beta-N4Si3 in P6_3/m, Ta_{Si} center / hybrid DFT (HSE06) (remark: this charge state isn't settled) / shortest Ta–N bond length, q = -2 1.99 Å / off-center displacement of Ta (charge state -2) 0.41 Å / shortest Ta–N bond length, q = -4 1.82 Å / off-center displacement of Ta (charge state -4) 0.75 Å